Computed values

r2SCAN meta-GGA run on monoclinic Zr2Ni2InSb in No. 6 finished: In 5p orbital occupancy per atom = 2.6, barycentre of the filled part of the In 5p band referenced to the valence band edge Ev = -1.88 eV, Sb 5s orbital occupancy per atom = 1.5, barycentre of the filled part of the Sb 5s band referenced to the valence band edge Ev = -10.36 eV, Sb 5p orbital occupancy per atom = 3.7, barycentre of the filled part of the Sb 5p band referenced to the valence band edge Ev = -3.70 eV
r2SCAN+rVV10 run on triclinic C12H24MnN10O10 in No. 2 finished: N 2p orbital occupancy per atom = 3.0, barycentre of the filled part of the N 2p band referenced to the valence band edge Ev = -5.62 eV, H 1s orbital occupancy per atom = 0.5, barycentre of the filled part of the H 1s band referenced to the valence band edge Ev = -7.35 eV
r2SCAN meta-GGA run on La12Co6Zn in Im-3 finished: Zn 3d orbital occupancy per atom = 10, EF-referenced center of mass of the occupied Zn 3d partial DOS = -6.90 eV
r2SCAN meta-GGA run on Ni2RuPtAl4 in R-3m finished: Ni 3d orbital occupancy per atom = 8.9, EF-referenced center of mass of the occupied Ni 3d partial DOS = -2.22 eV, Ru 4d orbital occupancy per atom = 7.7, EF-referenced center of mass of the occupied Ru 4d partial DOS = -2.75 eV, Pt 5d orbital occupancy per atom = 9.1, EF-referenced center of mass of the occupied Pt 5d partial DOS = -4.74 eV
r2SCAN+rVV10 run on orthorhombic Ba2AuSnSe5 in No. 36 finished: Sn 5p orbital occupancy per atom = 2.0, Se 4p orbital occupancy per atom = 4.9, EF-referenced center of mass of the occupied Se 4p partial DOS = -2.08 eV
r2SCAN+rVV10 run on rhombohedral Sr3La3YTe8 in No. 166 finished: Te 5p orbital occupancy per atom = 4.8, EF-referenced center of mass of the occupied Te 5p partial DOS = -3.54 eV
r2SCAN meta-GGA run on tetragonal Ta2RhAu in No. 99 finished: Ta 5d orbital occupancy per atom = 3.9, EF-referenced center of mass of the occupied Ta 5d partial DOS = -2.87 eV, Rh 4d orbital occupancy per atom = 8.3, EF-referenced center of mass of the occupied Rh 4d partial DOS = -2.91 eV, Au 5d orbital occupancy per atom = 9.5, EF-referenced center of mass of the occupied Au 5d partial DOS = -5.74 eV
r2SCAN+rVV10 run on PbPo in Fm-3m finished: Pb 6s orbital occupancy per atom = 1.9, barycentre of the filled part of the Pb 6s band referenced to the valence band edge Ev = -7.83 eV, Pb 6p orbital occupancy per atom = 1.9, barycentre of the filled part of the Pb 6p band referenced to the valence band edge Ev = -2.74 eV, Po 6p orbital occupancy per atom = 4.3, barycentre of the filled part of the Po 6p band referenced to the valence band edge Ev = -1.90 eV